Calculated properties

O-site vacancy in amorphous quaternary In–Ga–Zn–O, In:Ga:Zn = 2:1:3, averaged over sites by HSE06 + transition-state theory with r2SCAN prefactors (remark: a learned potential made the glass; not checked against measurements; leaves out hops that are too fast for the theory, which lowers the mean) -> log10 of the lowest-barrier hop's rate per second (charge +2, the vacancy moves, at 400 °C) 8.1
oxygen interstitial (O_i) in amorphous In-Zn oxide with In:Zn = 1:2, at a site where it rests at charge 0 as a peroxide ion, with O bonded to In at 2.18 Å, In at 2.23 Å, In at 2.32 Å, and O bonded to Zn at 2.02 Å, Zn at 2.05 Å, Zn at 2.27 Å by HISS (remark: a learned potential made the glass; not checked against measurements, and a related check on crystals missed; a single hole may be bound too weakly; one site in one model; a lower form exists; includes a lasting rearrangement of the glass; a lower form of another sort isn't counted) -> transition level below conduction band (-1/-2) 1.70 eV, transition level above valence band (-1/-2) 1.14 eV
surface reaction CH₃CH(CH₃)OH* → CH₃CH(CH₃)O* + H* over Ru(0001) at a chd coverage of 1.9 per nm², 1.59 nm² cell, chd: 1,3-cyclohexadiene by rev-vdW-DF2 (remark: this method missed its lab check on clean surfaces' barriers; any barrier to entering the layer is left out) -> energy of the transition state relative to the gas-phase reactant -0.29 eV
Si_i point defect near the SiO₂-on-Si₃N₄ interface, interface 2, 6.6 Å deep in a-Si₃N₄, charge +4 bonded to 4 N, charge -2 bonded to 1 H + 2 N + 1 Si by HSE06 (remark: one site in one model; the glass itself may hold the carrier; includes a wider rearrangement of the stack; its rebonding leaves an atom further out short of a bond; the defect moves or rebonds away from this site; not converged with the cell's size; this method missed its lab check) -> transition level above valence band of amorphous Si3N4 (+4/+2) 0.88 eV, transition level below conduction band of amorphous Si3N4 (+4/+2) 3.56 eV, transition level above valence band of amorphous SiO2 (+4/+2) 3.23 eV, transition level below conduction band of amorphous SiO2 (+4/+2) 4.25 eV
β-Si₃N₄ (P6₃/m), Ir_Si, defects of charge +1 at 1 × 10²⁰ cm⁻³, no scattering by free electrons or holes by r2SCAN + T-matrix and Boltzmann transport (remark: this method missed its lab check on dopants that give free carriers; the defect's scattering is probably a little low; this method makes the pure crystal's conductivity far too high) -> mean phonon-defect scattering rate (2 THz) 27 ns⁻¹, mean phonon-defect scattering rate (3 THz) 380 ns⁻¹, mean phonon-defect scattering rate (4 THz) 390 ns⁻¹, mean phonon-defect scattering rate (6 THz) 140 ns⁻¹, mean phonon-defect scattering rate (8 THz) 160 ns⁻¹, mean phonon-defect scattering rate (12 THz) 150 ns⁻¹
amorphous phase of In-Ga-Zn-O with 1:4:1 cation stoichiometry, Ga atom (bonded to 4 O; to 5 O without the defect; 2.46 Å from the defect) at interstitial H (charge -1; as a hydroxyl; nearest metals Ga at 2.4 Å, In at 2.4 Å, Ga at 2.5 Å, Zn at 2.6 Å and Ga at 2.7 Å) by LAK on r2SCAN geometries (remark: such values missed their lab check; a learned potential made the glass; metals trap two of the electrons, and in HSE06 such forms are almost never as stable as charge +1) -> quadrupole coupling C_Q of ⁷¹Ga 15.8 MHz
θ-Al₂O₃ (C2/m), Ga_Al–Hf_Al center, charge-state-specific ground-state geometry by DD-r2SCAN (remark: not checked against measurements) -> relaxation volume (charge +1, Fermi level at the valence band top) 13.2 Å³, relaxation volume (charge +1, Fermi level at the conduction band bottom) 20.4 Å³, slope of the formation energy with tensile biaxial strain in the (001) plane (charge +1, Fermi level at the valence band top) -286 meV/%, slope of the formation energy with tensile strain under uniaxial stress along [100] (charge +1, Fermi level at the valence band top) -65 meV/%
gaseous c-C4H2F4, name: 3,3,4,4-tetrafluorocyclobutene by G0W0@ωB97X-D3(BJ)//ωB97X-D3(BJ) -> binding energy of occupied level 1 (counted from the highest, with levels of like energy grouped) 12.0 eV, binding energy of occupied level 2 (counted from the highest, with levels of like energy grouped) 12.4 eV, binding energy of occupied level 3 (counted from the highest, with levels of like energy grouped) 13.5 eV, binding energy of occupied level 4 (counted from the highest, with levels of like energy grouped) 15.0 eV, binding energy of occupied level 5 (counted from the highest, with levels of like energy grouped) 15.1 eV, binding energy of occupied level 6 (counted from the highest, with levels of like energy grouped) 15.6 eV
IrSi (Pnma), Fe migration by the vacancy mechanism, on Ir's site, paired with a vacancy of Ir, axes b < a < c, rich limits set by the pure elements or spontaneous vacancies, ignoring other compounds by RPBE on r2SCAN geometries (remark: the same calculation in r2SCAN missed its lab check; an upper bound; diffusion in real samples may be far faster) -> activation energy of diffusion with equilibrium vacancies (Ir-rich) 4.22 eV, activation energy of diffusion with equilibrium vacancies (Si-rich) 2.89 eV
ordered Hf₀.₅Zr₀.₅O₂ (Pc), La_Hf–Va_O center, polar orthorhombic phase, Hf and Zr in alternate (001) planes, charge +2, spin 1/2, on the O site with 2 Hf and 1 Zr at a mean 2.11 Å, about C1 symmetry, nucleus: O with 1 Hf at 2.01 Å, 1 Zr at 2.15 Å and 1 La at 2.46 Å, 2.33 Å from the atom with the most spin by r2SCAN on HSE06 geometries (remark: the defect's images may have set the spin's place) -> quadrupole coupling eQVzz/h of ¹⁷O -4.85 MHz, net spin on the atom (in its Voronoi cell) 0.312 electrons
AsGaIn≡As• near Al₂O₃ on As-terminated In₀.₅Ga₀.₅As(001), 1.3 Å into the In0.5Ga0.5As from interface 1, the upper As-terminated (001) face of In0.5Ga0.5As against Al2O3, total charge 0, reaction: among the atoms of As-H + HCl, a step that breaks As-H and As-H and forms H-H by RPBE + transition-state theory with a kT/h prefactor (remark: one path at one site in one model; a more direct path may be much lower; not checked against measurements) -> log10 of the zero-point-corrected forward rate per second (at 125 °C) -7.5, log10 of the zero-point-corrected forward rate per second (at 400 °C) 1.1, log10 of the zero-point-corrected reverse rate per second (at 125 °C) -0.8, log10 of the zero-point-corrected reverse rate per second (at 400 °C) 5.0
silicon nitride wet-etch step in which aqueous HF with acetic acid breaks the Si-N bond of the model cluster Si(NH₂)₂(OH)-NHSiH₃, associative mechanism, 3 additional explicit waters, preformed etchant complex at 1 mol/L by ωB97M-V/SMD//B3LYP-D4 (remark: this method missed its lab check) -> Gibbs energy of the fourth intermediate relative to the separated reactants (adduct, 25 °C) -72.3 kJ/mol, Gibbs energy of the fifth transition state relative to the separated reactants (2 H transfers, 25 °C) -46.5 kJ/mol, Gibbs energy of the fifth intermediate relative to the separated reactants (adduct, 25 °C) -89.7 kJ/mol, Gibbs energy of the sixth transition state relative to the separated reactants (Si-N breaks, 25 °C) -75.5 kJ/mol, Gibbs energy of the product complex relative to the separated reactants (25 °C) -109.3 kJ/mol
α-GaN, Ir_Ga, charge 0, spin 1, about Cs symmetry, nucleus: N with 3 Ga at 1.92 to 1.93 Å and 1 Ir at 2.13 Å, 2.13 Å from the atom with the most spin by HSE06 -> net p spin on the atom (in its PAW sphere) 0.116 electrons
diamond(100)-2×1 with two H per surface dimer, one on each atom, etch step H2O2(g) → H2O (near the surface, with no covalent bond to it) + O (on a further C and a further H), with the surface's C-H parted (the first reaction of H2O2 near the C-C back bond of (*C)2(*CH)CH), surface area of 1.01 nm² per cell by transition-state theory on HSE06-D3(BJ)//r2SCAN+rVV10 (remark: r2SCAN+rVV10 missed its lab check on barriers; another bond may react more easily; its electronic state is in doubt) -> log10 of the rate of crossing the barrier in s⁻¹ (from the gas at 1 Torr, per free site, 25 °C) -24.6, log10 of the rate of crossing the barrier in s⁻¹ (from the gas at 1 Torr, per free site, 250 °C) -12.8, log10 of the rate of crossing the barrier in s⁻¹ (from the gas at 1 Torr, per free site, 600 °C) -6.2, log10 of the rate constant of crossing the barrier in s⁻¹ (from the adsorbed state, 25 °C) -17.5, log10 of the rate constant of crossing the barrier in s⁻¹ (from the adsorbed state, 250 °C) -4.9
aqueous HCl-assisted H₂O₂ oxidation of the Ge-H bond of Ge(SiH₃)₃-H, a cluster model for SiGe, extra explicit H2O: 3, etchant: 1 M and preassociated, oxidation: single-step by LC-ωPBE-D3(BJ)/SMD//B3LYP-D4 (remark: this method missed its lab check) -> Gibbs energy of the reactant complex relative to the separated reactants (25 °C) 26.9 kJ/mol, Gibbs energy of the transition state relative to the separated reactants (Ge-O forms, H-O forms, Ge-H breaks, O-O breaks and H transfer, 25 °C) 144.7 kJ/mol, Gibbs energy of the product complex relative to the separated reactants (25 °C) -363.8 kJ/mol
a Si dangling bond (backed by two Si and one O) with added F near the interface of HfSiO4 on Si(001), 0.7 Å into the Si from interface 1, the upper (001) face of Si against HfSiO4 by HISS (remark: one site in one model; the site was built around H, so may be tight; a lower structure may be missing; not checked against measurements) -> binding energy (positive if bound) relative to a free F atom (charge 0 before and after) 6.16 eV, binding energy (positive if bound) relative to a free F atom (Fermi level at the VBM of Si) 5.67 eV, binding energy (positive if bound) relative to a free F atom (Fermi level at mid-gap of Si) 6.16 eV, binding energy (positive if bound) relative to a free F atom (Fermi level at the CBM of Si) 6.15 eV
fluorinated rutile SnO2(110), with 9.3 F per nm², ligand transfer F* + TiCl4 → Cl* + TiFCl3, which hands Cl to a top Sn atom (originally bonded to 5 O and 1 F), 1.29 nm² cell by r2SCAN+rVV10 (remark: not checked against measurements; its electronic state is in doubt; sensitive to the slab's thickness) -> energy of the most strongly bound state found (relative to the separated reactants) -1.20 eV, reaction energy (from the most strongly bound state found to the separated products) 0.76 eV
Ga–As oxidation by Br₂(aq) in GaAs modeled as the Ga(OH)₂(H₂O)-AsH₂ cluster, explicit solvation by 3 extra waters, 1 molar etchant, oxidation in more than one elementary step by PBE0-D3(BJ)/SMD//B3LYP-D4 (remark: this method missed its lab check; the change with temperature is unreliable; rough, as its top isn't a saddle; the metal has fewer neighbors than in many solids, so may react far more easily than its film; the metal may hold too few waters; ωB97M-V's barriers on metals are below measured ones) -> log10 of the Eyring rate per bond in s⁻¹ (80 °C, 1 mol/L of etchant) 9.4
the reaction SiH2I2* → SiH2I* + I* on Si-terminated tetragonal WSi2(112) precovered with 12.9 O per nm², 1.24 nm² cell by rev-vdW-DF2 (remark: this method missed its lab check on clean surfaces' barriers; the surface itself rearranges; it may split as it lands; may include a further rebuilding of the surface; only an estimate, as no saddle converged) -> activation barrier from the adsorbed reactant 1.65 eV
gaseous CoCp(CO)(OH2), name: aqua(carbonyl)(cyclopentadienyl)cobalt by r2SCAN-D4//ωB97X-D3(BJ) (remark: not checked against measurements; a ground state's spin is unsure) -> vertical ionization energy 6.63 eV, adiabatic ionization energy 6.12 eV, adiabatic electron affinity (the anion is in loosely held pieces) 1.24 eV
monoclinic ZrO₂, Feᵢ, in the most stable geometry along its diffusion pathway by PBEsol (remark: a rival form or path lies close; not checked against measurements) -> relaxation volume (charge +3, Fermi level at the valence band top) 5.1 Å³, relaxation volume (charge +3, Fermi level at the conduction band bottom) 7.9 Å³
amorphous phase of In-Ga-Zn-O with 2:1:1 cation stoichiometry, H atom (neighbours In at 1.74 Å (which has 4 O); nearest O at 2.55 and 2.84 Å) at an O vacancy with one H 2.1 Å away (charge -1; as H on metal; the missing O was bonded to 2 In and 1 Ga; the metals nearest to the vacant site are Ga at 1.5 Å, In at 1.7 Å, In at 2.3 Å, Ga at 3.8 Å and In at 3.9 Å) by r²SCAN (remark: such values missed their lab check, which had only other elements; a learned potential made the glass; metals trap two of the electrons, and in HSE06 such forms are almost never as stable as charge +1) -> quadrupole coupling C_Q of ²H 0.057 MHz, field-gradient asymmetry η 0.10
Al on In's site with added F near the interface of amorphous HfO2 on amorphous In2O3, 6.7 Å into the amorphous In2O3 from interface 1 by TASK (remark: one site in one model; a metastable level in HSE06; the glass itself may hold the carrier; includes a wider rearrangement of the stack; the same calculation in HSE06 missed its lab check) -> transition level above valence band of amorphous In2O3 (0/-1) 0.59 eV
heavily cadmium-doped GaAlAs₂ (P-4m2) with 12.5% gallium-site substitution (1.4×10²¹ cm⁻³), ordered alloy phase, periodic dopants in the neutral charge state, undoped r2SCAN lattice vectors, spin-orbit effects omitted by LAK on r2SCAN geometries (remark: not checked against measurements) -> Fermi level below the valence band edge 0.238 eV, Fermi level below the conduction band edge 2.042 eV
A-type La₂O₃, Si_La–Hᵢ center, charge state -2 by r²SCAN -> Bader charge of La (one atom 5.1 Å from the defect's centre) 2.08 e, Bader charge of O (one atom 5.5 Å from the defect's centre) -1.41 e, Bader charge of La (one atom 7.3 Å from the defect's centre) 2.08 e
isolated Cl atom on a free-standing pristine graphene sheet by HSE06-D3(BJ) on r2SCAN+rVV10 geometries (remark: r2SCAN+rVV10 missed the one such barrier measured; bonds of the sheet break open; partly strain, at r2SCAN+rVV10's lattice constant) -> energy relative to the free atom (at the transition state for passing through) 13.36 eV, energy relative to ½ Cl2 (at the transition state for passing through) 14.67 eV
clean Mo(110), band of the C-C stretch of C bonded to three C and Ru (mixed with the antisymmetric deformation of CH3 bonded to C; one mode per cell) at the reacting site after the step Ru(dmbd)(CO)3 → Ru(dmbd)(CO)2* + CO* (dmbd = 2,3-dimethylbutadiene), in-plane cell area of 1.1 nm² by r2SCAN+rVV10 (remark: such values missed their lab check in r2SCAN+rVV10; the product may have lower forms) -> harmonic wavenumber 1420 cm-1
elementary step SiF₂I₂* → SiF₂I* + I* on the Si-terminated ZrSi₂(021) surface, axes c < a < b by harmonic transition-state theory on optB88-vdW//rev-vdW-DF2 (remark: the same calculation in rev-vdW-DF2 missed its lab check on barriers; the saddle has no imaginary mode on a rigid slab; the saddle is mainly another motion than the bond's breaking) -> log10 of the forward rate constant in s⁻¹ (200 °C) 11.9, log10 of the forward rate constant in s⁻¹ (300 °C) 12.0, log10 of the forward rate constant in s⁻¹ (400 °C) 12.0, log10 of the backward rate constant in s⁻¹ (300 °C, per site at unit coverages) -2.5, log10 of the reaction probability per collision from the gas (300 °C) -0.1
amorphous phase of In-Ga-Zn-O with 2:3:1 cation stoichiometry, O atom (bonded to 1 In and 2 Ga; 3.78 Å from the defect) at an O vacancy holding one H (charge +1; as H on metal; the missing O was bonded to 2 In and 2 Ga; nearest metals Ga at 1.9 Å, Ga at 2.4 Å, In at 2.4 Å, In at 2.8 Å and In at 3.4 Å) by LAK on r2SCAN geometries (remark: such values missed their lab check; a learned potential made the glass) -> quadrupole coupling C_Q of ¹⁷O 5.28 MHz
zinc and silicon co-doped GaN, hexagonal BN-like polymorph with planarity enforced, 8.33% and 8.33% of cation sites respectively, wz (0001) in-plane lattice, ε∥ = +2%, 1 SQS, Ga₄₀Zn₄Si₄N₄₈ by r²SCAN (remark: not checked against measurements) -> lattice constant a 3.233 Å, lattice constant c 4.853 Å
reactant complex of the gas-phase oxidative addition IrCp + CH3OH → IrH(CH3O)Cp, triplet spin state by r2SCAN-D4//ωB97X-D3(BJ) (remark: not checked against measurements; strong spin-orbit coupling is left out) -> enthalpy at 298 K relative to the separated reactants -110.5 kJ/mol
amorphous In-Zn oxide (In:Zn = 2:1), O atom (bonded to 2 In and 2 Zn at 1.95 to 2.44 Å), defect-free, quenched sample 8 by LAK on r2SCAN geometries (remark: such values missed their lab check; a learned potential made the glass) -> quadrupole coupling C_Q of ¹⁷O 1.80 MHz